Computed values

DFT-r2SCAN predicts that MgZnGe (space group Pnma) has a NN Zn–Ge separation of 2.53 Å and a NN Mg–Ge separation of 2.72 Å.